First-principles data

Task: estimate the r2SCAN-D4/SMD//B3LYP-D4 with 12 explicit outer waters result for the aqueous equilibrium [Mn(C2O4)(H2O)4] ⇌ [Mn(C2O4)(OH)(H2O)3]⁻ + H⁺ (ligand, in any protonation state: oxalate) (remark: the same calculation in ωB97M-V/SMD missed its lab check; the method's mean absolute error on like measurements is 2.6 log units).
Answer: pKa at 25 °C 7.8

Task: estimate the ωB97M-V/SMD//B3LYP-D4 with 12 explicit outer waters result for [Sc(C₅H₇O₂)(H₂O)₅]²⁺ = [Sc(C₅H₇O₂)(OH)(H₂O)₃]⁺ + H₂O + H⁺ (aqueous) (ligand, in any protonation state: acetylacetonate) (remark: this method missed its lab check; the method's mean absolute error on like measurements is 1.6 log units).
Answer: pKa at 25 °C 2.4 and standard Gibbs energy of reaction at 25 °C 13.4 kJ/mol

Q: What does ωB97M-V/C-PCM//B3LYP-D4 with no outer waters and a literature proton hydration energy give for the aqueous equilibrium [Ce(C10H13N2O8)(H2O)2] ⇌ [Ce(C10H12N2O8)(H2O)2]⁻ + H⁺ (ligand, in any protonation state: ethylenediaminetetraacetate) (remark: the same calculation in ωB97M-V/SMD missed its lab check)?
A: The pKa at 25 °C is -1.2.

Task: estimate the PBE0-D3(BJ)/SMD//B3LYP-D4 with no outer waters and a literature proton hydration energy result for the aqueous equilibrium [La(C2H6O7P2)(H2O)6]⁺ ⇌ [La(C2H5O7P2)(H2O)5] + H2O + H⁺ (ligand, in any protonation state: 1-hydroxyethane-1,1-diphosphonate) (remark: the same calculation in ωB97M-V/SMD missed its lab check; the method's mean absolute error on like measurements is 4.1 log units).
Answer: pKa at 25 °C 7.2

Task: estimate the ωB97M-V/SMD//B3LYP-D4 with no outer waters and a literature proton hydration energy result for the formation of [FeCl₂(OH)(H₂O)₂]⁻ from aqueous [FeCl₂(H₂O)₄] with release of H₂O and H⁺ (remark: this method missed its lab check; the method's mean absolute error on like measurements is 4.1 log units).
Answer: pKa at 25 °C 6.5 and standard Gibbs energy of reaction at 25 °C 37.0 kJ/mol

Task: estimate the PBE0-D3(BJ)/SMD//B3LYP-D4 with no outer waters and a literature proton hydration energy result for the aqueous equilibrium [Bi(C2HO4)(H2O)6]²⁺ ⇌ [Bi(C2O4)(H2O)6]⁺ + H⁺ (ligand, in any protonation state: oxalate) (remark: the same calculation in ωB97M-V/SMD missed its lab check; the method's mean absolute error on like measurements is 4.1 log units).
Answer: pKa at 25 °C -3.4

Task: estimate the ωB97M-V/SMD//B3LYP-D4 with no outer waters and a literature proton hydration energy result for the aqueous equilibrium [B(C6H6O7)(OH)(H2O)] ⇌ [B(C6H5O7)(OH)]⁻ + H2O + H⁺ (ligand, in any protonation state: citrate) (remark: this method missed its lab check; the method's mean absolute error on like measurements is 4.1 log units).
Answer: pKa at 25 °C -6.1 and standard Gibbs energy of reaction at 25 °C -34.7 kJ/mol

Q: What does LC-ωPBE-D3(BJ)/SMD//B3LYP-D4 with no outer waters and a literature proton hydration energy give for the formation of [Ce(C₆H₅O₇)(OH)(H₂O)₄]⁻ from aqueous [Ce(C₆H₅O₇)(H₂O)₆] with release of H₂O and H⁺ (ligand, in any protonation state: citrate) (remark: the same calculation in ωB97M-V/SMD missed its lab check; the method's mean absolute error on like measurements is 4.1 log units)?
A: The pKa at 25 °C is 12.3.